An O atom (bonded to 3 In; to 4 In without the defect; 2.33 Å from the defect) at an O vacancy (charge 0; the missing O was bonded to 2 In and 1 Zn; nearest metals In at 1.8 Å, Zn at 2.1 Å, In at 2.5 Å, Ga at 3.1 Å and Ga at 3.6 Å) in InGaZnO4 (amorphous, low density, 5.24 g/cm³) was studied in r2SCAN meta-GGA (remark: such values missed their lab check; a learned potential made the glass), where its quadrupole coupling C_Q of ¹⁷O equals 4.68 MHz and its field-gradient asymmetry η equals 0.26.
Within HSE06 on r²SCAN geometries, an O atom (bonded to 3 In at 2.06 to 2.11 Å) (the lower in coupling of 2 such) in amorphous oxide with a metal composition of In:Ga:Zn = 10:1:1 (quenched sample no. 1, free of defects) (remark: such values missed their lab check; a learned potential made the glass) is found to have a quadrupole coupling C_Q of ¹⁷O of 5.42 MHz.
An O atom (bonded to 4 Zn; 3.51 Å from the defect) at an O vacancy (charge 0; the missing O was bonded to 1 In and 3 Zn; nearest metals Zn at 1.6 Å, Zn at 1.8 Å, In at 1.9 Å, Zn at 3.1 Å and Zn at 3.2 Å) in amorphous ternary oxide containing indium and zinc in a mole ratio of 1 to 3 was studied in HSE06 on r²SCAN geometries (remark: such values missed their lab check; a learned potential made the glass; it may ionize in a larger cell), where its quadrupole coupling C_Q of ¹⁷O equals -3.31 MHz.
An O atom (bonded to 1 In, 1 Ga and 2 Zn at 1.88 to 2.18 Å) in amorphous oxide with a metal composition of In:Ga:Zn = 1:3:2 (quenched sample no. 5, free of defects) was studied in r2SCAN meta-GGA (remark: such values missed their lab check; a learned potential made the glass), where its quadrupole coupling C_Q of ¹⁷O equals 2.44 MHz and its field-gradient asymmetry η equals 0.80.